## the aqueous equilibrium [Ga(C2H8N2)2(H2O)2]³⁺ + C2H8N2 ⇌ [Ga(C2H8N2)3]³⁺ + 2 H2O, ligand, in any protonation state: ethylenediamine
r2SCAN-D4/SMD//B3LYP-D4 with no outer waters results
remark: the same calculation in ωB97M-V/SMD missed its lab check; the method's mean absolute error on like measurements is 10.1 log units
log stability constant (log₁₀ K) at 25 °C: 14.1

## aqueous association reaction SnCl(H2O)3⁺ + Cl⁻ = SnCl2(H2O)⁰ + 2 H2O
r2SCAN-D4/SMD//B3LYP-D4 with 12 explicit outer waters results
remark: the same calculation in ωB97M-V/SMD missed its lab check; the method's mean absolute error on like measurements is 2.9 log units
log stability constant (log₁₀ K) at 25 °C: 0.9

## aqueous [Ru(C2O4)2(H2O)2]⁻ + C2O4²⁻ ⇌ [Ru(C2O4)3]³⁻ + 2 H2O, ligand, in any protonation state: oxalate
r2SCAN-D4/SMD//B3LYP-D4 with no outer waters results
remark: the same calculation in ωB97M-V/SMD missed its lab check; the method's mean absolute error on like measurements is 10.1 log units
log stability constant (log₁₀ K) at 25 °C: 14.9

## displacement of H2O from [Bi(C3H4N2)(H2O)7]³⁺ by C3H4N2 to form [Bi(C3H4N2)2(H2O)6]³⁺ in aqueous solution, ligand, in any protonation state: imidazole
ωB97M-V/SMD//B3LYP-D4 with 12 explicit outer waters results
remark: this method missed its lab check; the method's mean absolute error on like measurements is 2.5 log units
log stability constant (log₁₀ K) at 25 °C: 2.6
Δ_rG° at 25 °C: -14.8 kJ/mol

## complexation of [La(SO4)(H2O)8]⁺ by SO4²⁻ in aqueous solution, forming [La(SO4)2(H2O)7]⁻ and releasing H2O, ligand, in any protonation state: sulfate
PBE0-D3(BJ)/SMD//B3LYP-D4 with no outer waters results
remark: the same calculation in ωB97M-V/SMD missed its lab check; the method's mean absolute error on like measurements is 10.0 log units
log stability constant (log₁₀ K) at 25 °C: 7.5

## [Sn(NH2OH)(H2O)4]²⁺ + NH2OH = [Sn(NH2OH)2(H2O)2]²⁺ + 2 H2O (aqueous), ligand, in any protonation state: hydroxylamine
LC-ωPBE-D3(BJ)/SMD//B3LYP-D4 with no outer waters results
remark: the same calculation in ωB97M-V/SMD missed its lab check; the method's mean absolute error on like measurements is 10.4 log units
log stability constant (log₁₀ K) at 25 °C: 5.2

## conversion of [Cu(H2PO4)2(H2O)3] to [Cu(H2PO4)3(H2O)2]⁻ in water by uptake of one H2PO4⁻ anion and loss of H2O, ligand, in any protonation state: phosphate
PBE0-D3(BJ)/SMD//B3LYP-D4 with 12 explicit outer waters results
remark: the same calculation in ωB97M-V/SMD missed its lab check; the method's mean absolute error on like measurements is 3.3 log units; a species may have a lower form
log stability constant (log₁₀ K) at 25 °C: 2.5

## the aqueous equilibrium [VO(H2O)5]²⁺ + HPO4²⁻ ⇌ [VO(HPO4)(H2O)4] + H2O, ligand, in any protonation state: phosphate
ωB97M-V/C-PCM//B3LYP-D4 with no outer waters results
remark: the same calculation in ωB97M-V/SMD missed its lab check
log stability constant (log₁₀ K) at 25 °C: 31.9

## [Au(C2H8N2)(H2O)2]³⁺(aq) + C2H8N2(aq) ⇌ [Au(C2H8N2)2]³⁺(aq) + 2 H2O, ligand, in any protonation state: ethylenediamine
PBE0-D3(BJ)/SMD//B3LYP-D4 with no outer waters results
remark: the same calculation in ωB97M-V/SMD missed its lab check; the method's mean absolute error on like measurements is 10.0 log units
log stability constant (log₁₀ K) at 25 °C: 39.8

## aqueous reaction of [Cu(H2O)4]⁺ with C10H8N2 to form [Cu(C10H8N2)(H2O)2]⁺ and 2 H2O, ligand, in any protonation state: 2,2′-bipyridine
r2SCAN-D4/SMD//B3LYP-D4 with no outer waters results
remark: the same calculation in ωB97M-V/SMD missed its lab check; the method's mean absolute error on like measurements is 10.1 log units
log stability constant (log₁₀ K) at 25 °C: 14.8

## complexation of [Co(SO4)(H2O)5]⁺ by SO4²⁻ in aqueous solution, forming [Co(SO4)2(H2O)4]⁻ and releasing H2O, ligand, in any protonation state: sulfate
r2SCAN-D4/SMD//B3LYP-D4 with no outer waters results
remark: the same calculation in ωB97M-V/SMD missed its lab check; the method's mean absolute error on like measurements is 10.1 log units
log stability constant (log₁₀ K) at 25 °C: 17.3

## [Ir(H2O)6]³⁺(aq) + C2H7NO(aq) ⇌ [Ir(C2H7NO)(H2O)4]³⁺(aq) + 2 H2O, ligand, in any protonation state: ethanolamine
ωB97M-V/SMD//B3LYP-D4 with 12 explicit outer waters results
remark: this method missed its lab check; the method's mean absolute error on like measurements is 2.5 log units
log stability constant (log₁₀ K) at 25 °C: 11.9
Δ_rG° at 25 °C: -68.2 kJ/mol

## reaction [Ce(H2O)8]³⁺ + NCS⁻ ⇌ [Ce(NCS)(H2O)7]²⁺ + H2O in aqueous solution, ligand, in any protonation state: thiocyanate
PBE0-D3(BJ)/SMD//B3LYP-D4 with 12 explicit outer waters results
remark: the same calculation in ωB97M-V/SMD missed its lab check; the method's mean absolute error on like measurements is 3.3 log units
log stability constant (log₁₀ K) at 25 °C: 2.0

## [In(C2H4NO2)2(H2O)2]⁺(aq) + C2H4NO2⁻(aq) ⇌ [In(C2H4NO2)3](aq) + 2 H2O, ligand, in any protonation state: glycinate
r2SCAN-D4/SMD//B3LYP-D4 with no outer waters results
remark: the same calculation in ωB97M-V/SMD missed its lab check; the method's mean absolute error on like measurements is 10.1 log units
log stability constant (log₁₀ K) at 25 °C: 14.7

## aqueous [Ga(C2O4)2(H2O)2]⁻ + C2O4²⁻ ⇌ [Ga(C2O4)3]³⁻ + 2 H2O, ligand, in any protonation state: oxalate
ωB97M-V/SMD//B3LYP-D4 with no outer waters results
remark: this method missed its lab check; the method's mean absolute error on like measurements is 9.3 log units
log stability constant (log₁₀ K) at 25 °C: 15.4
Δ_rG° at 25 °C: -87.7 kJ/mol

## reaction [Y(H2PO4)(H2O)7]²⁺ + H2PO4⁻ ⇌ [Y(H2PO4)2(H2O)6]⁺ + H2O in aqueous solution, ligand, in any protonation state: phosphate
ωB97M-V/C-PCM//B3LYP-D4 with no outer waters results
remark: the same calculation in ωB97M-V/SMD missed its lab check
log stability constant (log₁₀ K) at 25 °C: 13.0

## the aqueous equilibrium [La(C2H4NO2)(H2O)8]²⁺ + C2H4NO2⁻ ⇌ [La(C2H4NO2)2(H2O)5]⁺ + 3 H2O, ligand, in any protonation state: glycinate
ωB97M-V/C-PCM//B3LYP-D4 with no outer waters results
remark: the same calculation in ωB97M-V/SMD missed its lab check
log stability constant (log₁₀ K) at 25 °C: 14.8

## the aqueous equilibrium [Cu(H2O)6]²⁺ + C5H8NO2⁻ ⇌ [Cu(C5H8NO2)(H2O)4]⁺ + 2 H2O, ligand, in any protonation state: L-prolinate
LC-ωPBE-D3(BJ)/SMD//B3LYP-D4 with no outer waters results
remark: the same calculation in ωB97M-V/SMD missed its lab check; the method's mean absolute error on like measurements is 10.4 log units
log stability constant (log₁₀ K) at 25 °C: 21.5